With optB88-vdW, we obtain for a neutral Sb vacancy defect (VSb) in AlSbSe4 (space group C2/m, #12) (36-atom cell, from the pure elements) (remark: doubtful: it includes the strain energy of another functional's geometry) a formation energy E_f of 2.10 eV.
With PBEsol, we obtain for a neutral S vacancy (site 3 of 6) in MgCdZn4S6 (space group P3m1) (36-atom cell, from the pure elements) a formation energy E_f of 3.80 eV.
With HSE06, we obtain for a neutral Mo-on-Hf antisite in Hf2MoFe3 (space group R-3m) (24-atom cell, from the pure elements) (remark: not the ground state; doubtful: it includes the strain energy of another functional's geometry) a formation energy E_f of 1.12 eV.
Calculations on a neutral Al antisite on the Ru site (AlRu) (8-fold site) in Ru4FeAl5 (space group P4/mmm, #123) (40-atom cell, from the pure elements) with SevenNet-0 (machine-learned potential) yield a formation energy E_f of -0.11 eV.
With MACE-MPA-0 (machine-learned potential), we obtain for a neutral O interstitial in ScPd6Sn2 (space group P-62m) (27-atom cell, from the pure elements) a formation energy E_f of -1.45 eV.
Calculations on a neutral In vacancy (site 3 of 4) in In4N3As (space group P3m1) (32-atom cell, from the pure elements) with rev-vdW-DF2 (remark: doubtful) yield a formation energy E_f of -0.09 eV.
With rVV10, we obtain for a neutral Ti vacancy (next to 5 C and 1 N) in TiNbCN (space group P4mm) (32-atom cell, from the pure elements) (remark: doubtful: it includes the strain energy of another functional's geometry) a formation energy E_f of 4.24 eV.
Calculations on neutral interstitial Hg (Hg(i)) in Cu2HgSiSe4 (space group I-42m, #121) (32-atom cell, from the pure elements) with r2SCAN yield a formation energy E_f of 2.82 eV.
With r2SCAN, we obtain for a neutral Ca vacancy in SrCaAg (space group I4mm) (27-atom cell, from the pure elements) a formation energy E_f of 1.07 eV.
With PET-OMat-S (machine-learned potential), we obtain for a neutral N vacancy (site 1 of 8) in In3GaAl4N8 (space group Pm) (32-atom cell, from the pure elements) a formation energy E_f of 3.41 eV.
With LDA, we obtain for a neutral H interstitial defect (H(i)) in Ca2InGaN2 (space group P4mm, #99) (24-atom cell, from the pure elements) (remark: doubtful: it includes the strain energy of another functional's geometry) a formation energy E_f of -0.63 eV.
Calculations on a neutral La vacancy defect (VLa) in La2NiGeO6 (space group C2/m, #12) (30-atom cell, from the pure elements) with PBEsol (remark: not the ground state) yield a formation energy E_f of 9.41 eV.
Calculations on a neutral Ca vacancy defect (VCa) (next to 5 Ag, 6 Ca and 3 Rh) in Ca4RhAg3 (space group R-3m, #166) (32-atom cell, from the pure elements) with HSE06 (remark: doubtful: it includes the strain energy of another functional's geometry) yield a formation energy E_f of 1.15 eV.
With SevenNet-0 (machine-learned potential), we obtain for a neutral Ar interstitial defect (Ar(i)) in SrSn2Te3 (space group Pmc21, #26) (24-atom cell, from the pure elements) a formation energy E_f of 0.65 eV.
With PBEsol, we obtain for a neutral P antisite on the As site (PAs) in AlB2PAs2 (space group Imm2, #44) (30-atom cell, from the pure elements) a formation energy E_f of -0.48 eV.
Calculations on neutral interstitial C (C(i)) in Hf3NbC4 (space group Cmmm, #65) (32-atom cell, from the pure elements) with r2SCAN+SOC (remark: doubtful: it includes the strain energy of another functional's geometry) yield a formation energy E_f of 4.63 eV.